Simulation summary

interstitial H near the interface of SiO2 on Si(111), 2.0 Å into the amorphous SiO2 from interface 2, bonded to 1 O at charge +1, bonded to 1 H at charge -1 by hybrid DFT (HSE06) (remark: one site in one model; the defect moves or rebonds away from this site; this method missed its lab check) => isotropic HFCC (29Si) of the atom with the largest spin population, charge state 0 -283.6 MHz
tetragonal P42/nmc Hf0.5Zr0.5O2 with Sn substituting 6.25% of the cations, clamped to the polar phase's (001) plane at -2% biaxial strain, in its own lowest orientation, one quasi-random Hf15Zr15Sn2O64 cell by r2SCAN+rVV10 (remark: the tetragonal cell is distorted, and is tetragonal only on average) => ECN of O 3.2, d_mean(O), bond length 2.123 Å
c-In2O3, B_In center, C2-symmetric In site, neutral, B relaxed off the site, like an interstitial beside a vacancy by hybrid DFT (HSE06) => 5th shortest B···O contact distance among O atoms adjacent to B or to its initial position 3.11 Å, B–O bond-stretching force constant (5th closest O atom among the neighbours of B and of its original site) -0.7 eV/Å², 6th shortest B···O contact distance among O atoms adjacent to B or to its initial position 3.43 Å, B–O bond-stretching force constant (6th closest O atom among the neighbours of B and of its original site) -0.6 eV/Å²
ScAl7N8 (Cm, no. 8), substitutional sodium on the scandium site, alloy with ordered site occupancies, growth conditions best suited to forming the defect, μ_Na − μ_Na(elemental) = 0 eV, μ_Sc − μ_Sc(elemental) = -3.33 eV by r2SCAN with HSE06 band edges + a polaron self-interaction correction (remark: the host itself is unstable; the chemical potentials are unsure; not checked against measurements) => defect formation energy of the -1 charge state for EF at the valence band edge 5.61 eV
the reaction SiHF2* → SiF2* + H* on Ru/Si-terminated CsCl-type RuSi(110) by rev-vdW-DF2 (remark: not checked against measurements) => ΔE of reaction with adsorbates at infinite separation 0.17 eV
gaseous CF2=C=CF2⁻, doublet, anion of: tetrafluoroallene by ωB97X-D3(BJ) => Hirshfeld charge per F atom -0.15 e, least positive carbon partial atomic charge (Hirshfeld) -0.42 e, highest net charge on an individual carbon atom from Hirshfeld population analysis 0.01 e, Hirshfeld spin population on each F atom 0.06, lowest Hirshfeld spin population (Nα − Nβ) on one C atom -0.04, highest Hirshfeld atomic spin density on any C atom 0.40
monoclinic HfO2(-111) hydroxylated to 2.3 bridged and 2.3 terminal OH groups/nm², surface Hf atom (bonded to 6 O, and to O of the adsorbate; 1.8 Å below the adsorbate-free surface's top heavy atom) beside intact adsorbed MeOH, coverage 0.76 per nm² by r2SCAN ΔSCF on r2SCAN+rVV10 geometries (remark: its lab check passed, but had no case like this; less sure for a transition metal in a compound) => hafnium 4f7/2 core-electron binding energy shift (ΔCEBE) from the same level in the substrate 0.17 eV, initial-state contribution to the Hf 4f7/2 core-level shift relative to the substrate peak 0.09 eV, final-state contribution to the Hf 4f7/2 core-level shift relative to the substrate peak 0.08 eV
ferroelectric orthorhombic ZrO2, N_O center, on the 4a site with 3 Zr + 1 O neighbours at a mean 2.23 Å by hybrid DFT (HSE06) => distance between N and its nearest neighbor O in the +2 charge state 1.37 Å, Δr(N) from the lattice site, q = +2 1.01 Å, distance between N and its nearest neighbor O in the +1 charge state 1.50 Å, Δr(N) from the lattice site, q = +1 0.38 Å, distance between N and its nearest neighbor Zr in the 0 charge state 2.11 Å, Δr(N) from the lattice site, q = 0 0.02 Å